[r²SCAN] Ti2CrMn2Fe (space group C2/m), fixed Zr2CrMn2Fe cell (remark: doubtful): average nearest-neighbor distance ⟨dNN⟩ = 2.664 Å, average Ti-site bond length (16 nearest neighbors) = 3.043 Å
[r²SCAN] Mg2SbN3 (space group Cmc21), fixed Mg2AsN3 cell: average nearest-neighbor distance ⟨dNN⟩ = 1.944 Å, average Sb-site bond length (4 nearest neighbors) = 1.949 Å
[r²SCAN] Ti2AgGa (space group Fm-3m), on the lattice of Sc2AgGa: average nearest-neighbor distance ⟨dNN⟩ = 2.932 Å, average Ti-site bond length (8 nearest neighbors) = 2.932 Å
[r²SCAN] Au2InGaS4 (space group I-4), fixed Ag2InGaS4 cell: average nearest-neighbor distance ⟨dNN⟩ = 2.389 Å, average Au-site bond length (4 nearest neighbors) = 2.536 Å
[r²SCAN] ε-Ti2N (space group P42/mnm), uniaxial [110] strain of +1.5%, laterally clamped: average nearest-neighbor distance ⟨dNN⟩ = 2.076 Å, shortest Ti nearest-neighbour distance = 2.069 Å, distance from titanium to the furthest atom in its first coordination sphere = 2.105 Å
[HSE06] MgTiF6 (space group Fm-3m), fixed MgZrF6 cell: average nearest-neighbor distance ⟨dNN⟩ = 1.921 Å, average Ti-site bond length (6 nearest neighbors) = 1.896 Å
[r²SCAN] ordered Mg0.75Cd0.25O (space group P4/mmm), fixed Mg3ZnO4 cell: average nearest-neighbor distance ⟨dNN⟩ = 2.021 Å, average Cd-site bond length (6 nearest neighbors) = 2.156 Å
[r²SCAN] AuIn (space group P4/nmm): average nearest-neighbor distance ⟨dNN⟩ = 2.788 Å, a = 3.955 Å, length of lattice vector c = 5.601 Å, average In-site bond length (10 nearest neighbors) = 3.119 Å
[r²SCAN] Ga2Si2O7 (space group C2/m), fixed Al2Si2O7 cell: average nearest-neighbor distance ⟨dNN⟩ = 1.656 Å, average Ga-site bond length (6 nearest neighbors) = 1.968 Å
[HSE06] Sc2AlN3 (space group Immm), uniaxial [010] strain of +3.6%, laterally clamped: average nearest-neighbor distance ⟨dNN⟩ = 2.128 Å, shortest Al nearest-neighbour distance = 2.091 Å, distance from aluminum to the furthest atom in its first coordination sphere = 2.296 Å
[PBEsol] LuCoIrGe2 (space group I-4m2), on the lattice of LaCoIrGe2: average nearest-neighbor distance ⟨dNN⟩ = 2.578 Å, average Lu-site bond length (16 nearest neighbors) = 3.248 Å
[r²SCAN] Zr2Cu4ZnAl (space group P-3m1), on the lattice of Zr2Ni4ZnAl: average nearest-neighbor distance ⟨dNN⟩ = 2.503 Å, average Cu-site bond length (11 nearest neighbors) = 2.629 Å
[rev-vdW-DF2] AsTeCl (space group P63mc), on the lattice of AsSeCl: average nearest-neighbor distance ⟨dNN⟩ = 2.740 Å, average Te-site bond length (3 nearest neighbors) = 2.725 Å
[PBEsol] TaNb5 (space group Cmmm), fixed TaMo5 cell: average nearest-neighbor distance ⟨dNN⟩ = 2.723 Å, average Nb-site bond length (8 nearest neighbors) = 2.729 Å
[r²SCAN] Ga6P2AsSb3 (space group P3m1), uniaxial [0001] strain of +3.6%, laterally clamped: average nearest-neighbor distance ⟨dNN⟩ = 2.514 Å, shortest Ga nearest-neighbour distance = 2.412 Å, distance from gallium to the furthest atom in its first coordination sphere = 2.736 Å
[PBEsol] CaSnSe2 (space group R-3m), fixed SrSnSe2 cell: average nearest-neighbor distance ⟨dNN⟩ = 3.040 Å, average Ca-site bond length (6 nearest neighbors) = 3.026 Å